## rhombohedral Rb3S8Sm3U [No. 166]
r2SCAN+rVV10 results
size of the spin moment μS per uranium atom with spin-orbit interaction, neglecting 4f moments: 1.77 μB

## rhombohedral K3NpS8Sm3 [No. 166]
r2SCAN+rVV10 results
size of the spin moment μS per neptunium atom with spin-orbit interaction, neglecting 4f moments: 2.77 μB